DFT results

HSE06 on r²SCAN geometries run on amorphous indium gallium zinc oxide with an atomic ratio of In:Ga:Zn = 3:1:2, O atom (bonded to 1 In and 2 Zn at 1.89 to 2.06 Å), non-defective cell, melt-quench realization 1 (remark: such values missed their lab check; a learned potential made the glass) finished: oxygen-17 quadrupolar coupling C_Q = 4.71 MHz
r²SCAN run on amorphous InGaZnO4 of low density (5.24 g/cm³), O atom (bonded to 1 In and 2 Ga; 3.96 Å from the defect) at an O vacancy holding two H (charge +2; as one H on metal and a hydroxyl; the missing O was bonded to 2 Ga and 1 Zn; nearest metals Ga at 1.9 Å, Ga at 1.9 Å, Zn at 2.6 Å, In at 3.6 Å and Ga at 3.8 Å) (remark: such values missed their lab check; a learned potential made the glass) finished: oxygen-17 quadrupolar coupling C_Q = 5.48 MHz, asymmetry ηQ of the quadrupole coupling tensor = 0.40
HSE06 on r²SCAN geometries run on amorphous indium gallium zinc oxide with an atomic ratio of In:Ga:Zn = 2:1:1, O atom (bonded to 2 In and 2 Ga at 1.89 to 2.45 Å), non-defective cell, melt-quench realization 3 (remark: such values missed their lab check; a learned potential made the glass) finished: oxygen-17 quadrupolar coupling C_Q = 3.27 MHz
r²SCAN run on In-Zn-O in the amorphous phase (In:Zn at. ratio 1:3), O atom (bonded to 4 Zn; 3.95 Å from the defect) at an O vacancy (charge +2; the missing O was bonded to 1 In and 3 Zn; nearest metals Zn at 1.7 Å, In at 2.0 Å, Zn at 2.6 Å, Zn at 3.1 Å and Zn at 3.2 Å) (remark: such values missed their lab check; a learned potential made the glass) finished: oxygen-17 quadrupolar coupling C_Q = 2.20 MHz, asymmetry ηQ of the quadrupole coupling tensor = 0.16
HSE06 on r²SCAN geometries run on Ga-Zn-O in the amorphous phase (Ga:Zn at. ratio 2:1), O atom (bonded to 3 Ga; 2.90 Å from the defect) at an O vacancy holding one H (charge -1; as H on metal; the missing O was bonded to 3 Ga; nearest metals Ga at 1.9 Å, Ga at 1.9 Å, Ga at 2.3 Å, Zn at 3.2 Å and Ga at 3.3 Å) (remark: such values missed their lab check; a learned potential made the glass; metals trap two of the electrons, and in HSE06 such forms are almost never as stable as charge +1) finished: oxygen-17 quadrupolar coupling C_Q = 5.62 MHz
r²SCAN run on amorphous indium gallium zinc oxide with an atomic ratio of In:Ga:Zn = 1:3:6, O atom (bonded to 1 Ga and 2 Zn; 2.66 Å from the defect) at interstitial H (charge -1; as a hydroxyl; nearest metals Zn at 2.4 Å, Zn at 2.5 Å, Ga at 2.8 Å, Ga at 2.9 Å and Zn at 2.9 Å) (remark: such values missed their lab check; a learned potential made the glass; it may ionize in a larger cell; metals trap two of the electrons, and in HSE06 such forms are almost never as stable as charge +1) finished: oxygen-17 quadrupolar coupling C_Q = 4.80 MHz, asymmetry ηQ of the quadrupole coupling tensor = 0.89
LAK on r²SCAN geometries run on amorphous indium gallium zinc oxide with an atomic ratio of In:Ga:Zn = 4:2:3, O atom (bonded to 2 In, 1 Ga and 1 Zn at 1.89 to 2.32 Å), non-defective cell, melt-quench realization 2 (remark: such values missed their lab check; a learned potential made the glass) finished: oxygen-17 quadrupolar coupling C_Q = -3.25 MHz
r²SCAN run on amorphous Ga-Zn oxide (Ga:Zn = 1:5), O atom (bonded to 1 Ga and 3 Zn; 2.85 Å from the defect) at interstitial H (charge -1; as a hydroxyl; nearest metals Zn at 2.2 Å, Ga at 2.3 Å, Zn at 2.5 Å, Zn at 2.6 Å and Zn at 2.7 Å) (remark: such values missed their lab check; a learned potential made the glass; metals trap two of the electrons, and in HSE06 such forms are almost never as stable as charge +1; includes a lasting rearrangement of the glass; the sign means little, as η is near 1) finished: oxygen-17 quadrupolar coupling C_Q = 2.83 MHz, asymmetry ηQ of the quadrupole coupling tensor = 0.93
HSE06 on r²SCAN geometries run on amorphous indium gallium zinc oxide with an atomic ratio of In:Ga:Zn = 2:1:2, O atom (bonded to 2 In and 1 Zn; 2.39 Å from the defect) at interstitial H (charge -1; as H on metal; nearest metals Zn at 1.7 Å, In at 1.8 Å, In at 2.4 Å, In at 3.1 Å and Zn at 3.6 Å) (remark: such values missed their lab check; a learned potential made the glass; usually not the lowest form at this charge) finished: oxygen-17 quadrupolar coupling C_Q = 4.38 MHz
LAK on r²SCAN geometries run on amorphous Ga₂O₃ (a-Ga₂O₃), O atom (bonded to 3 Ga; 3.06 Å from the defect) at interstitial H (charge -1; as a hydroxyl; nearest metals Ga at 2.4 Å, Ga at 2.4 Å, Ga at 2.8 Å, Ga at 3.2 Å and Ga at 3.4 Å) (remark: such values missed their lab check; a learned potential made the glass; metals trap two of the electrons, and in HSE06 such forms are almost never as stable as charge +1; includes a lasting rearrangement of the glass) finished: oxygen-17 quadrupolar coupling C_Q = 5.93 MHz
LAK on r²SCAN geometries run on amorphous indium gallium zinc oxide with an atomic ratio of In:Ga:Zn = 3:1:1, O atom (bonded to 2 In, 1 Ga and 1 Zn; 3.04 Å from the defect) at an O vacancy holding two H (charge 0; as two H on metals; the missing O was bonded to 1 In and 3 Zn; nearest metals Zn at 1.9 Å, Zn at 2.1 Å, In at 2.1 Å, Zn at 2.8 Å and Zn at 3.3 Å) (remark: such values missed their lab check; a learned potential made the glass) finished: oxygen-17 quadrupolar coupling C_Q = 2.14 MHz
HSE06 on r²SCAN geometries run on In-Zn-O in the amorphous phase (In:Zn at. ratio 1:1), O atom (bonded to 2 In and 1 Zn; 2.53 Å from the defect) at an O vacancy holding two H (charge 0; as two H on metals; the missing O was bonded to 3 In and 1 Zn; nearest metals Zn at 1.9 Å, In at 2.1 Å, In at 2.2 Å, In at 2.7 Å and Zn at 3.2 Å) (remark: such values missed their lab check; a learned potential made the glass; the sign means little, as η is near 1) finished: oxygen-17 quadrupolar coupling C_Q = 3.54 MHz
r²SCAN with semicore states run on amorphous indium gallium zinc oxide with an atomic ratio of In:Ga:Zn = 1:2:1, O atom (bonded to 3 Ga at 1.85 to 1.92 Å), non-defective cell, melt-quench realization 2 (remark: such values missed their lab check; a learned potential made the glass) finished: oxygen-17 quadrupolar coupling C_Q = 4.12 MHz
HSE06 on r²SCAN geometries run on amorphous In₂O₃ (a-In₂O₃), O atom (bonded to 4 In; 2.83 Å from the defect) (the lower in coupling of 2 such) at an O vacancy holding one H (charge +1; as H on metal; the missing O was bonded to 4 In; nearest metals In at 1.9 Å, In at 2.2 Å, In at 2.3 Å, In at 2.5 Å and In at 3.7 Å) (remark: such values missed their lab check; a learned potential made the glass) finished: oxygen-17 quadrupolar coupling C_Q = 2.01 MHz
LAK on r²SCAN geometries run on In-Ga-O in the amorphous phase (In:Ga at. ratio 3:1), O atom (bonded to 2 In and 2 Ga; 3.73 Å from the defect) at an O vacancy (charge +2; the missing O was bonded to 1 In and 2 Ga; nearest metals Ga at 2.1 Å, In at 2.3 Å, Ga at 2.8 Å, In at 3.4 Å and Ga at 3.4 Å) (remark: such values missed their lab check; a learned potential made the glass; includes a lasting rearrangement of the glass; the sign means little, as η is near 1) finished: oxygen-17 quadrupolar coupling C_Q = -2.01 MHz